[SevenNet-l3i5 (machine-learned potential)] K4Sn4As2SbP (Cm): ΔH_f = -0.39 eV per atom
[RPA@r²SCAN] NbPt3 (I4/mmm): ΔH_f = -0.71 eV per atom
[PET-OMat-S (machine-learned potential)] LaPtGaN (P4/nmm, no. 129): ΔH_f = -1.02 eV per atom
[LDA] AuSF (C2/m, no. 12): ΔH_f = -0.50 eV per atom
[PBEsol] Ta2Co (I4/mcm, no. 140): ΔH_f = -0.27 eV per atom
[r²SCAN+D3(BJ)] Y2SnGe (C2/m, no. 12), 2 + 2 superlattice (remark: doubtful: it includes the strain energy of another functional's geometry): ΔH_f = -0.95 eV per atom
[MACE-MPA-0 (machine-learned potential)] ZrTiPd4 (Cmmm): ΔH_f = -0.68 eV per atom
[HSE06] MnPtNi6 (P4/mmm, no. 123), 2 + 2 superlattice (remark: doubtful: it includes the strain energy of another functional's geometry): ΔH_f = -0.21 eV per atom
[PBEsol] VSn (P6/mmm, no. 191): ΔH_f = -0.11 eV per atom
[RPA@r²SCAN] Sc2C (P-3m1, no. 164): ΔH_f = -0.52 eV per atom
[rev-vdW-DF2] LaAu2Sn2 (P4/nmm) (remark: doubtful: it includes the strain energy of another functional's geometry): ΔH_f = -0.65 eV per atom
[HSE06] Ag2CuNiIn4 (P-6m2, no. 187), 2 + 2 superlattice: ΔH_f = 0.03 eV per atom
[MS-PBEl] Mg2CoRhGa3 (Cm), 1 + 1 superlattice (remark: doubtful: it includes the strain energy of another functional's geometry): ΔH_f = -0.39 eV per atom
[r²SCAN] In2Ga2P2AsSb (P-4, no. 81), 2 + 2 superlattice: ΔH_f = -0.34 eV per atom
[HSE06] Ta2Rh2Cu2Ni3Pt3 (R3m), 1 + 1 superlattice: ΔH_f = -0.16 eV per atom
[MS2] NaPoS2 (I41/amd) (remark: doubtful: it includes the strain energy of another functional's geometry): ΔH_f = -0.56 eV per atom
[LDA] Ti2PSe2, two-dimensional crystal (remark: doubtful: it includes the strain energy of another functional's geometry): ΔH_f = -1.16 eV per atom
[SevenNet-l3i5 (machine-learned potential)] AgCO3 (R-3c, no. 167): ΔH_f = -0.85 eV per atom
[WC] BaAg2SbAs (I4mm), 1 + 1 superlattice (remark: doubtful: it includes the strain energy of another functional's geometry): ΔH_f = -0.48 eV per atom
[PBEsol] La2AuZnSiGe (P3m1, no. 156), 2 + 2 superlattice: ΔH_f = -0.77 eV per atom
[revTPSS] HfMn2As2 (I4/mmm, no. 139) (remark: doubtful: it includes the strain energy of another functional's geometry): ΔH_f = -0.34 eV per atom
[BLYP] MnCoNi2 (P4/mmm, no. 123) (remark: doubtful: it includes the strain energy of another functional's geometry): ΔH_f = 0.01 eV per atom
[MS-B86bl] PtMn4 (I4/m, no. 87) (remark: not the ground state; doubtful): ΔH_f = 0.14 eV per atom
[PET-OMAD-S (machine-learned potential)] Hf2CuPd (P21/m, no. 11), 2 + 2 superlattice: ΔH_f = -0.42 eV per atom
[HSE06] BaSrGaNbO6 (R-3m), 2 + 2 superlattice: ΔH_f = -2.82 eV per atom
[optB86b-vdW] Au3PdIn (P3m1) (remark: doubtful: it includes the strain energy of another functional's geometry): ΔH_f = -0.06 eV per atom
[r²SCAN] CuAgP2N4 (P2221, no. 17), 2 + 2 superlattice (remark: doubtful: two programs disagree under PBEsol): ΔH_f = -0.24 eV per atom
[PBEsol] TaNi3Al2 (P4/mmm, no. 123): ΔH_f = -0.52 eV per atom
[SCAN+rVV10] Ta3Ti3Ge2 (R32), 1 + 1 superlattice (remark: doubtful: it includes the strain energy of another functional's geometry): ΔH_f = -0.35 eV per atom
[PBEsol] La2ZrTiSiGe (P222, no. 16), 2 + 2 superlattice: ΔH_f = -0.63 eV per atom
[r²SCAN+rVV10] Cs2MnCdBr6 (P-3m1, no. 164), 1 + 1 superlattice: ΔH_f = -1.75 eV per atom
[HSE06] Cu3Au-type TiPt3: ΔH_f = -1.01 eV per atom